- Ba-doped polar orthorhombic HfO₂ (Pca2₁) with Ba on 6.25% of cation sites and charge-compensating vacancies on 3.12% of O sites, (111) film with εxx = εyy = +2% in the film plane, one quasirandom Hf₃₀Ba₂O₆₂ supercell, monodomain, index 1 for the long axis, index 3 for the polarization direction relative to fluorite: PBEsol (remark: not checked against measurements; the polar phase is strongly distorted) elastic constant C44 72 GPa, elastic constant C55 21 GPa, elastic constant C66 54 GPa
- Pca21-phase ZrO₂ doped with 3.12% La and 3.12% Sc (cation-site basis) and containing 1.56% compensating O vacancies (O-site basis), 0 GPa, Zr₃₀LaScO₆₃ quasirandom supercell, single configuration, single domain, 1-axis on the long axis, 3-axis on the polarization vector as defined from cubic fluorite: r2SCAN+rVV10 (remark: not checked against measurements) elastic constant C44 84 GPa, elastic constant C55 82 GPa, elastic constant C66 113 GPa
- Ca-doped polar orthorhombic ZrO₂ (Pca2₁) with Ca on 6.25% of cation sites and charge-compensating vacancies on 3.12% of O sites, (111) film with εxx = εyy = 0% in the film plane, one quasirandom Zr₃₀Ca₂O₆₂ supercell, monodomain, index 1 for the long axis, index 3 for the polarization direction relative to fluorite: PBEsol (remark: not checked against measurements; the polar phase is strongly distorted) elastic constant C44 66 GPa, elastic constant C55 57 GPa, elastic constant C66 78 GPa
- HfO₂ (polar orthorhombic, No. 29) doped with Ba and Nb on 6.25% and 12.5% of the cation sites respectively, 0 GPa, Hf₂₆Nb₄Ba₂O₆₄ quasirandom supercell, single configuration, single domain, 1-axis on the long axis, 3-axis on the polarization vector as defined from cubic fluorite: r2SCAN (remark: not checked against measurements) elastic constant C44 87 GPa, elastic constant C55 71 GPa, elastic constant C66 104 GPa
- Si-alloyed polar Pca2₁ Hf₀.₇₅Zr₀.₂₅O₂ with Si on 6.25% of cation sites, 0 GPa, Hf₂₃Zr₇Si₂O₆₄ quasirandom supercell, single configuration, single domain, 1-axis on the long axis, 3-axis on the polarization vector as defined from cubic fluorite: LDA (remark: not checked against measurements) elastic constant C44 82 GPa, elastic constant C55 58 GPa, elastic constant C66 104 GPa
- Tm-doped polar orthorhombic Hf₀.₅Zr₀.₅O₂ (Pca2₁) with Tm on 6.25% of cation sites and charge-compensating vacancies on 1.56% of O sites, 0 GPa, Hf₁₅Zr₁₅Tm₂O₆₃ quasirandom supercell, single configuration, single domain, 1-axis on the long axis, 3-axis on the polarization vector as defined from cubic fluorite: r2SCAN (remark: not checked against measurements) elastic constant C44 85 GPa, elastic constant C55 78 GPa, elastic constant C66 115 GPa
- Pca21-phase ZrO₂ doped with 6.25% La and 6.25% Sc (cation-site basis) and containing 3.12% compensating O vacancies (O-site basis), 0 GPa, Zr₂₈La₂Sc₂O₆₂ quasirandom supercell, single configuration, single domain, 1-axis on the long axis, 3-axis on the polarization vector as defined from cubic fluorite: r2SCAN (remark: not checked against measurements; a more distorted form of the stress-free polar phase is lower) elastic constant C44 73 GPa, elastic constant C55 61 GPa, elastic constant C66 91 GPa
- Gd-doped polar orthorhombic HfO₂ (Pca2₁) with Gd on 12.5% of cation sites and charge-compensating vacancies on 3.12% of O sites, (111) film with εxx = εyy = 0% in the film plane, one quasirandom Hf₂₈Gd₄O₆₂ supercell, monodomain, index 1 for the long axis, index 3 for the polarization direction relative to fluorite: r2SCAN (remark: not checked against measurements) elastic constant C44 79 GPa, elastic constant C55 60 GPa, elastic constant C66 102 GPa
- ZrO₂ in the polar orthorhombic Pca2_1 structure with Mg replacing 3.12% of the cations and O vacancies on 1.56% (compensating) and 1.56% (uncompensated) of the O sites, 0 GPa, Zr₃₁MgO₆₂ quasirandom supercell, single configuration, single domain, 1-axis on the long axis, 3-axis on the polarization vector as defined from cubic fluorite: PBEsol (remark: not checked against measurements) elastic constant C44 74 GPa, elastic constant C55 75 GPa, elastic constant C66 107 GPa
- HfO₂ (polar orthorhombic, No. 29) doped with Sr and Mo on 3.12% and 3.12% of the cation sites respectively, 0 GPa, Hf₃₀SrMoO₆₄ quasirandom supercell, single configuration, single domain, 1-axis on the long axis, 3-axis on the polarization vector as defined from cubic fluorite: LDA (remark: not checked against measurements) elastic constant C44 91 GPa, elastic constant C55 94 GPa, elastic constant C66 135 GPa